Compound; Space group; System; Method; Remark; Result
HfZrO4; Pc, monoclinic; Rh replacing Hf, polar orthorhombic phase, Hf and Zr in alternate (001) planes, charge -1, atom: Hf with 7 O at 2.02 to 2.29 Å, 3.8 Å from the defect; DFT (r2SCAN); -; "Bader charge of Hf (ground state) 2.65 e; change in the Bader charge of Hf (from the perfect crystal) -0.01 e"
hydroxylated m-HfO2(-111) with terminal and bridging OH coverages of 2.3 and 2.3 nm⁻²; -; "surface Hf atom (bonded to 6 O, and to O of the adsorbate; 1.6 Å below the adsorbate-free surface's top heavy atom; one of 2 alike) beside the adsorbed product of the step O-H* + Ti(OiPr)4 → O-Ti(OiPr)3* + iPrOH, coverage 0.76 per nm²"; r2SCAN on r2SCAN+rVV10 geometries; the product may have lower forms; "Bader charge of Hf (ground state) 2.67 e; Bader charge of Hf (with the core hole, counting its charge) 2.83 e"
(101) face of alpha-cristobalite SiO2 carrying 4.9 hydroxyls per square nanometre as single silanols; -; "Hf atom (in C6H15HfN2; bonded to 2 N and C, and to 2 O of the surface) of the adsorbed product of the step O-Hf(NEtMe)3* → O-Hf(NEtMe)(NMeCHMe)* + HNEtMe (earlier: Hf(NEtMe)4 binds at O-H and loses NEtMe as HNEtMe), coverage 0.61 per nm²"; r2SCAN on r2SCAN+rVV10 geometries; the product may have lower forms; "Bader charge of Hf (ground state) 2.33 e; Bader charge of Hf (with the core hole, counting its charge) 2.36 e; adsorbate's gain of Bader electrons with the core hole (which overstates the charge transfer) 0.26"
lone hafnium atom on a free-standing one-layer 1H-WS2 membrane with one vacant S column (two S atoms missing); -; where it lands; r2SCAN+rVV10; -; "Bader charge of Hf 1.29 e; Hirshfeld moment of Hf 0.00 μB; net spin moment 0 μB; shortest Hf-W distance 2.66 Å"